Computed values

PBEsol gives trigonal CuAg$_{2}$In$_{2}$ (P-3m1, No. 164) a formation energy per atom of 0.0 eV per atom.
HSE06 predicts that CoRuCuAl2 (P4mm) (+1.8% shear strain between [001] and [100]) has a calculated band gap E$_{g}$ of 0.0 eV.
r2SCAN predicts that L10 AuCu (P4/mmm, No. 123) (-0.8% axial strain in the [110] direction) has a DOS within ~0.2 eV of E$_{F}$ of 0.287 states/eV per atom, a strain energy per atom of 0.188 meV atom⁻¹ and a uniaxial stress σ (positive in tension) of -0.565 GPa.
evGW0@PBEsol predicts that scheelite SrWO4 (I41/a) has a calculated band gap E$_{g}$ of 7.1 eV.